DFT results

Y2InP (R-3m), (11-20) surface, 3.9 Å film
functional: r2SCAN+SOC
γ_surf: 1.16 J m-2

SrPtIn(001) surface (P213), film 14.0 angstroms in thickness
functional: GGA-PBEsol
DOS within ~0.2 eV of E_F: 0.497 states/eV per atom

CuSbSe(100) surface (Pmn21), film 3.8 angstroms in thickness
functional: v2-sregTM
VBM depth below vacuum: 4.75 eV

Si6GeSn5 (Cm), neutral Si-on-Sn antisite defect (Si_Sn) (site 4 of 5), 36-atom simulation cell
functional: AM05
DOS within ~0.4 eV of E_F: 0.110 states/eV per atom

Np2Rh2In (P4/mbm)
functional: MACE-MPA-0 (machine-learned potential)
E_form: -0.29 eV/atom

La2Au4GaSi3 (C222)
functional: OFR2
DOS within ~0.4 eV of E_F: 0.364 states/eV per atom

EuRu2Si2 (I4/mmm)
functional: v2-sregTM
total magnetic moment per atom: 1.38 μB per atom

Zr2Ni4GaSb(10-10) surface (P-3m1), film 3.6 angstroms in thickness
functional: PBEsol+DMFT
largest lasting magnetic moment of any d shell in the paramagnetic regime: 0.092 μB
instantaneous d-shell moment (maximum over sites): 1.011 μB
effective mass enhancement: 1.244

Hf2WTiO8 (Pm)
functional: HISS
largest local spin magnetic moment μ_spin: 0.727 μB

Mn2Cl2BrI (Cm), In-for-Mn substitution (In_Mn) (next to 3 Br and 3 Cl), on 1 of 8 sublattice sites
functional: r2SCAN+rVV10
lattice parameter along the a axis: 6.758 Å
lattice constant b: 3.885 Å
c-axis lattice parameter: 12.47 Å
doped-site bond distance d_avg, averaged over the 6 nearest neighbours: 2.798 Å
change in cell volume per atom: 2.551 %

Ge3Si2C (P3m1)
functional: HSE
DOS within ~0.2 eV of E_F: 0.059 states/eV per atom

Zr5TaSi4 (P4/m), neutral Si monovacancy (V_Si), supercell size: 30 atoms, reference: pure elements
functional: HSE
remark: doubtful: it includes the strain energy of another functional's geometry
defect formation enthalpy ΔH_f: 3.90 eV

magnesium carbodiimide (MgCN2) (I-42d), B-for-C substitution (B_C), on 1 of 8 sublattice sites
functional: r²SCAN
substitution energy E_sub: 0.99 eV

ZrCoGe (P4/nmm)
functional: SevenNet-0 (machine-learned potential)
cell volume per atom: 15.9 Å^3/atom

Y7Pt3 (P63mc), neutral Y monovacancy (V_Y) (site 3 of 3), supercell size: 40 atoms, chemical potential limit: Pt-rich
functional: HSE
remark: doubtful: it includes the strain energy of another functional's geometry
defect formation enthalpy ΔH_f: 0.28 eV

barium silicofluoride (BaSiF6) (Fm-3m), (110)-oriented surface, film 12.1 angstroms in thickness
functional: HSE
electron affinity (EA): 2.05 eV

V7WMo4Pd4 (I4mm)
functional: PET-MAD-S 1.6 (machine-learned potential)
v_t (polycrystal): 2.762 km/s
Θ_D (elastic): 377.3 K

TaW3S4Se4 (Pm), Sb-for-W substitution (Sb_W) (site 3 of 3), on 1 of 6 sublattice sites
functional: r2SCAN+D3(BJ)
substitution energy E_sub: 4.70 eV

Pb2OClI (C2/m), N-for-O substitution (N_O), on 1 of 6 sublattice sites
functional: HSE
computed gap between the highest occupied and lowest unoccupied levels: 1.385 eV
total spin moment m_s of the cell: 1 μB
largest local spin magnetic moment μ_spin: 0.753 μB

Pb2SnS2Se (P-3m1)
functional: HSE
computed minimum direct band gap: 0.408 eV

La2AgCu (Pmn21)
functional: r²SCAN
E_form: -0.20 eV/atom

NbVSn2S6Se2 (Cm)
functional: r²SCAN
E_form: -0.74 eV/atom

Ti2Ni3Cu(11-20) surface (P-3m1), film 8.3 angstroms in thickness
functional: LDA
DOS within ~0.2 eV of E_F: 0.903 states/eV per atom

Rb2Sc2Bi2Se (I4/mmm), neutral interstitial O atom (O_i), 35-atom simulation cell
functional: HISS
DOS within ~0.4 eV of E_F: 0.053 states/eV per atom

ZnGeO3 (Pnma)
functional: AM05
computed max. energy gap near E_F: 2.112 eV
computed gap between the highest occupied and lowest unoccupied levels: 2.112 eV

Mg4STe3 (Pmm2), neutral Mg monovacancy (V_Mg) (next to 4 Te), 32-atom simulation cell
functional: GGA-PBEsol
remark: doubtful: the moment doesn't fit the electron count, so bands are partly filled on this k-mesh
computed max. energy gap near E_F: 1.377 eV
computed gap between the highest occupied and lowest unoccupied levels: 0.000 eV

TiAuAl (I4mm)
functional: OFR2
remark: doubtful: it includes the strain energy of another functional's geometry
E_form: -0.45 eV/atom

Zr5Ru4Cu (P4/mmm)
functional: r²SCAN
lattice parameter along the a axis: 3.248 Å
c-axis lattice parameter: 16.42 Å
ρ_calc: 8.857 g cm⁻³
⟨d_NN⟩: 2.821 Å
shortest interatomic contact: 2.820 Å

Hf3Zr3CN5 (Pmm2), neutral interstitial O atom (O_i), 24-atom simulation cell
functional: HSE
DOS within ~0.4 eV of E_F: 0.199 states/eV per atom

strontium tellurate (SrTeO4) (I41/a), neutral interstitial H atom (H_i), supercell size: 24 atoms, reference: pure elements
functional: GGA-PBEsol
remark: doubtful: it relaxed to a cell whose proportions differ from the given one's by over 8%
defect formation enthalpy ΔH_f: -0.14 eV

YB (R-3m), neutral Y monovacancy (V_Y), supercell size: 28 atoms, chemical potential limit: B-rich
functional: MACE-MPA-0 (machine-learned potential)
defect formation enthalpy ΔH_f: 1.21 eV

Zn2OSe(110) surface (I-42d), film 7.2 angstroms in thickness
functional: r²SCAN
γ_surf: 0.58 J m-2